Calculated properties

Task: estimate the r²SCAN result for cubic YZr3N4 (Pm-3m, No. 221).
Answer: magnetization M 0.00 μ_B/atom

Q: What does r²SCAN give for tetragonal Ta7Nb2InS2 (P4/mmm, No. 123)?
A: The calculated Eg is 0.00 eV.

Task: estimate the RPBE result for the orthorhombic LiPr2Ni2 (011) surface (Immm, No. 71).
Answer: RPBE molecular adsorption energy of N2 -0.65 eV

Task: estimate the the study of doping limits (r2SCAN, against HSE06's band edges) result for KMg4As3 (P4/mmm).
Answer: E_pin(p-type) − E_VBM 0.23 eV and n-type doping limit below the conduction band minimum -0.43 eV